Simulation summary

[HSE06-D3(BJ)//r²SCAN+rVV10] amorphous SiO2 with 4.1×10¹⁴ OH/cm², reaction O-H* + Si2H6 → O-SiH3* + SiH4 (first ligand exchange), A = 1.45 nm² per surface cell (remark: not checked against measurements; one patch of a glass that a learned potential made): ΔE_ads before reaction (negative if bound) = -0.66 eV, reaction energy from separated reactants to separated products = -1.02 eV, reaction energy from separated reactants to adsorbed products, before desorption = -1.43 eV, energy needed to release the adsorbed product into the gas phase = 0.41 eV